At the r2SCAN+rVV10 level, a cadmium(II) sulfide(10-14) slab (R3m, #160) (S-terminated, with Cd beneath and, on the other side, Cd-terminated, with S beneath) shows an average surface energy of 0.67 J m⁻², an energy of occupied surface states above the valence band maximum of 0.43 eV and a mean tensile surface stress τ (in-plane average) of 0.1 N/m.

At the r2SCAN+rVV10 level, an Y3InO(001) slab (Ama2, #40) (Y-terminated, with Y and O beneath and, on the other side, Y-terminated, with In beneath) shows an average surface energy of 1.21 J m⁻² and a mean tensile surface stress τ (in-plane average) of 0.8 N/m.

According to r²SCAN, the (103) surface of YFeCoB2 (I-4m2) (ending in Fe over YB2 and, on the other side, ending in Co over YB2) has an average surface energy of 2.25 J m⁻² and a mean tensile surface stress τ (in-plane average) of 2.0 N/m.

According to r2SCAN+U, a Sr3MnSn2O9(01-11) slab (P-3m1, #164) (Sr3O3-terminated, with MnSn2O6 beneath and, on the other side, MnSn2O6-terminated, with Sr3O3 beneath) has an average surface energy of 1.25 J m⁻², an energy of occupied surface states above the valence band maximum of 0.36 eV, a depth of empty surface states below the conduction band minimum of 0.57 eV and a mean tensile surface stress τ (in-plane average) of 1.9 N/m.

At the r²SCAN level, a Li4Nd3Ge4(001) slab (Immm, #71) (terminated by half a layer of Nd, with 2 Li beneath and, on the other side, terminated by half a layer of Nd, with NdGe2 beneath) shows an average surface energy of 1.13 J m⁻² and a mean tensile surface stress τ (in-plane average) of 0.5 N/m.

At the r²SCAN level, a Cu2ZnO4(111) slab (Fd-3m, #227) (Cu-terminated, with Zn beneath and, on the other side, Zn-terminated, with 3 O beneath) shows an average surface energy of 1.75 J m⁻² and a mean tensile surface stress τ (in-plane average) of -1.2 N/m.

At the r²SCAN level, a SrPd2Ge2(101) slab (I4/mmm, #139) (Sr-terminated, with Pd beneath and, on the other side, Pd-terminated, with Ge beneath) shows an average surface energy of 1.05 J m⁻² and a mean tensile surface stress τ (in-plane average) of 0.8 N/m.

At the r²SCAN level, the (001) surface of BiTiNbO6 (P1) (ending in half a plane of Bi over O and O) shows an average surface energy of 0.83 J m⁻² and a mean tensile surface stress τ (in-plane average) of 0.4 N/m.

According to r²SCAN, the (0001) surface of Ti6Pb2O (P-3m1) (ending in O over Pb and, on the other side, ending in Pb over 3 Ti) has an average surface energy of 1.23 J m⁻² and a mean tensile surface stress τ (in-plane average) of 1.1 N/m.

According to r2SCAN+rVV10, a Sc5SbTe5(001) slab (C2/m, #12) (Te-terminated, with ScTe beneath and, on the other side, ScTe-terminated, with ScTe and ScSb beneath) has an average surface energy of 0.75 J m⁻² and a mean tensile surface stress τ (in-plane average) of 0.5 N/m.

According to r²SCAN, a FeNi2Rh(100) slab (P4/mmm, #123) (FeNi-terminated, with NiRh beneath and, on the other side, NiRh-terminated, with FeNi beneath) has an average surface energy of 2.54 J m⁻² and a mean tensile surface stress τ (in-plane average) of 2.5 N/m.

According to r²SCAN, the (0001) surface of Hf5Si3 (P63/mcm) (ending in Hf3Si3 over 2 Hf and, on the other side, ending in 2 Hf over Hf3Si3) has an average surface energy of 2.05 J m⁻² and a mean tensile surface stress τ (in-plane average) of 2.1 N/m.

According to r²SCAN, a dinickel germanide(0001) slab (P63/mmc, #194) (NiGe-terminated, with Ni beneath and, on the other side, Ni-terminated, with NiGe beneath) has an average surface energy of 1.47 J m⁻² and a mean tensile surface stress τ (in-plane average) of 2.1 N/m.

According to r2SCAN+rVV10, an ordered Ba0.25Sr0.25Ca0.5Se(10-1) slab (P2/m, #10) (Se-terminated, with SrCa beneath and, on the other side, BaCaSe2-terminated, with Se beneath) has an average surface energy of 0.50 J m⁻² and a mean tensile surface stress τ (in-plane average) of 0.9 N/m.

According to r²SCAN, a perovskite-type CeRh3B(111) slab (B-terminated, with CeRh3 beneath and, on the other side, CeRh3-terminated, with B beneath) has an average surface energy of 1.90 J m⁻² and a mean tensile surface stress τ (in-plane average) of 2.3 N/m.

According to r2SCAN+rVV10, an Ag2CuSnSe4(101) slab (I-4, #82) (Ag-terminated, with Se beneath and, on the other side, Se-terminated, with Ag, Se and Sn beneath) has an average surface energy of 0.49 J m⁻² and a mean tensile surface stress τ (in-plane average) of 0.0 N/m.

According to r²SCAN, a ScTaRu2(101) slab (P4/mmm, #123) (Sc-terminated, with Ru beneath and, on the other side, Ru-terminated, with Ta beneath) has an average surface energy of 2.80 J m⁻² and a mean tensile surface stress τ (in-plane average) of 1.9 N/m.

According to r²SCAN, the (100) surface of LuNi4Cd (F-43m) (ending in 2 Ni over Lu and, on the other side, ending in Cd over 2 Ni) has an average surface energy of 2.06 J m⁻² and a mean tensile surface stress τ (in-plane average) of 1.6 N/m.

At the r²SCAN level, a silver(II) fluorosulfate(100) slab (P21/c, #14) (O-terminated, with SO beneath and, on the other side, O-terminated, with SOF beneath) shows an average surface energy of 0.12 J m⁻², an energy of occupied surface states above the valence band maximum of 0.17 eV and a mean tensile surface stress τ (in-plane average) of 0.1 N/m.

According to r²SCAN, a La2CuSbS5(100) slab (Ima2, #46) (terminated by half a layer of S, with LaCu beneath and, on the other side, terminated by half a layer of S, with LaSbS beneath) has an average surface energy of 0.70 J m⁻² and a mean tensile surface stress τ (in-plane average) of 0.0 N/m.

At the r2SCAN+rVV10 level, a HgSnSe(10-10) slab (P3m1, #156) (Hg-terminated, with Sn beneath and, on the other side, Se-terminated, with Sn beneath) shows an average surface energy of 0.48 J m⁻² and a mean tensile surface stress τ (in-plane average) of 0.5 N/m.

At the r²SCAN level, a La3Pd4(10-11) slab (R-3, #148) (La-terminated, with Pd and Pd beneath and, on the other side, La-terminated, with Pd beneath) shows an average surface energy of 1.10 J m⁻² and a mean tensile surface stress τ (in-plane average) of 1.0 N/m.

At the r²SCAN level, a La12YSn3(001) slab (P4/mmm, #123) (terminated by 2 La, with LaSn, 2 La and LaSn beneath and, on the other side, LaY-terminated, with 2 La beneath) shows an average surface energy of 0.78 J m⁻² and a mean tensile surface stress τ (in-plane average) of 0.6 N/m.

At the r²SCAN level, a Ca3Ir4Ge4(211) slab (I-43m, #217) (terminated by Ca (out of CaIrGe), with Ge beneath and, on the other side, terminated by IrGe (out of CaIrGe), with 2 Ir beneath) shows an average surface energy of 1.36 J m⁻² and a mean tensile surface stress τ (in-plane average) of 1.1 N/m.